First-principles data

- orthorhombic La-Pd-Ga-Al compound La2Pd4GaAl3 (C222, no. 21), substitutional Hf impurity at the La site, 1 in 6: MS1 (remark: doubtful: the cells may differ in a second way, such as a distortion that only some of them made, so their differences needn't come from the stated change) density of states within about 0.4 eV of the Fermi level 0.653 states/eV per atom
- HfNb2TiO8 (Pm), neutral Nb vacancy (site 1 of 2), 24-atom cell: r²SCAN density of states within about 0.4 eV of the Fermi level 0.636 states/eV per atom
- TaNbMnB4 (Imm2), Ti substituting for Ta, 1 in 5: HISS density of states within about 0.4 eV of the Fermi level 0.169 states/eV per atom, spin polarisation near the Fermi level 4.63 %, net spin moment of the cell 14.12 μB, largest spin moment on one atom 3.360 μB
- La3RhIn3Sn2 (P-62m): HSE06 calculated band gap 0.0 eV
- hexagonal Y-Ir-Ni-Al compound Y3IrNi2Al3 (P-62m, no. 189): HSE06 (remark: doubtful: it includes the strain energy of another functional's geometry) energy of formation -0.7 eV per atom
- orthorhombic calcium oxide CaO2 (Immm, no. 71), (001) face, 9.1 Å film: HSEsol calculated band gap 4.0 eV
- palmierite-type Ba3Nb2O8 (R-3m), Lu substituting for Ba (6-fold site), 1 in 12: LDA (remark: doubtful: it includes the strain energy of another functional's geometry) substitution energy 1.5 eV
- tetragonal BaBiS2F (P4/nmm, no. 129), (100) face, 10.5 Å film: PBEsol surface energy 0.5 J/m²
- cubic terbium boride TbB6 (Pm-3m, no. 221), (111) face, 9.4 Å film: optPBE-vdW density of states within about 0.2 eV of the Fermi level 1.085 states/eV per atom, spin polarisation near the Fermi level -92.80 %, largest spin moment on one atom 5.607 μB
- orthorhombic PbBrI (Pnma, no. 62), (010) face, 11.2 Å film: PBEsol+D3(BJ) ionization potential 6.2 eV
- rhombohedral KB2SbO6 (R-3, no. 148), substitutional Ti impurity at the Sb site, 1 in 4: r²SCAN (remark: doubtful: two programs disagree under PBEsol) substitution energy -2.8 eV
- orthorhombic MgHg2Hf3Ti3Ag3 (Cmm2, no. 35): PBEsol volume 19 Å³ per atom
- BaO (P42/mnm): PBEsol elastic constant C11 38.71 GPa, elastic constant C12 43.48 GPa, elastic constant C13 53.72 GPa, elastic constant C33 86.24 GPa, elastic constant C44 12.89 GPa
- monoclinic Ir3Se2Te4 (C2/m, no. 12), (110) face, 11.6 Å film: N12 density of states within about 0.2 eV of the Fermi level 0.411 states/eV per atom
- orthorhombic V-Ru compound V7Ru5 (Cmmm, no. 65), (010) face, 12.6 Å film: LDA calculated band gap 0.0 eV
- trigonal As2Se3 (P-3m1, no. 164): PBEsol+D3(BJ) hole mass (harmonic mean over directions) 0.419 m_e
- MnSnIn4S8 (R3m): PBEsol (remark: not the ground state) lattice constant a 7.748 Å, lattice constant c 17.61 Å
- rhombohedral Ge (R-3m, no. 166): LDA (remark: doubtful: the k-mesh, or the interpolation on it, may be too coarse) density of states within about 0.4 eV of the Fermi level 0.556 states/eV per atom
- tetragonal Ti-Fe-Pd compound Ti3Fe2Pd (P4/mmm, no. 123), (110) face, 8.1 Å film: r²SCAN surface energy 2.3 J/m²
- tetragonal iron cobalt tin silicide Fe4Co2SnSi (P-4m2, no. 115): PET-OMat-S (machine-learned potential) shear modulus (Hill average) 83.36 GPa, Young's modulus (Hill average) 218.3 GPa, elastic constant C11 320.5 GPa, elastic constant C12 74.76 GPa, elastic constant C13 170.4 GPa, elastic constant C33 248.7 GPa
- monoclinic HfSn3S4Se4 (Cm, no. 8), atomically thin sheet, 2 layers: HSE06+D3 mean distance to the nearest neighbour 2.570 Å, height between the outermost atoms 9.402 Å, mean spacing of the layers 6.296 Å
- tetragonal potassium indium bromide K3In2Br5 (I4/mmm, no. 139), neutral K-site vacancy (site 2 of 2), 30-atom cell: r2SCAN+rVV10 calculated widest gap near the Fermi level 1.624 eV, calculated gap between filled and empty levels 0.000 eV
- PtNi4CuAl4 (Amm2): PET-OMat-S (machine-learned potential) lowest optical phonon at the zone centre (negative if imaginary) 80.31 cm⁻¹
- triclinic Y-Ir compound Y5Ir2 (P-1, no. 2): r2SCAN+SOC density of states within about 0.4 eV of the Fermi level 0.904 states/eV per atom